| crystal | space group | case | functional | result |
|---|---|---|---|---|
| Cd3MgO4 | Pmmm | on the lattice of Ca3MgO4 | PBEsol | near-Fermi-level density of states (DOS, window half-width ≈ 0.2 eV) 0.097 states/eV per atom |
| Mg₆SeTe₅ | R3, no. 146 | - | MACE-MPA-0+D3(BJ) (machine-learned potential) | formation energy per atom -0.88 eV/atom |
| ordered Zr₀.₂₅Ti₀.₂₅Hf₀.₅O₂ | Immm, no. 71 | - | WC | volume per atom 12.0 Å³ per atom |
| cubic Ni₄N | - | (001) biaxial strain, ε = +1.2% | optB88-vdW+SOC | near-Fermi-level density of states (DOS, window half-width ≈ 0.2 eV) 1.628 states/eV per atom; max. atomic spin moment ms 0.620 μ_B; highest atom-resolved orbital moment mL in absolute value 0.098 μ_B |